Simulation summary

Formula & System & Functional & Average Bader charge of 4 C atoms 2.0 Å from the defect center [e] & Bader effective charge of an individual C atom at a distance of 3.0 Å from the defect center [e] & Average Bader charge of 9 Si atoms 3.1 Å from the defect center [e] & Average Bader charge of 2 Si atoms 3.2 Å from the defect center [e] \\
\hline
4H-SiC & Nb(Si) defect, 4H, q = +1, Si site (4 × C at 1.88–1.89 Å) & r²SCAN & -2.41 & -2.72 & 2.74 & 2.73 \\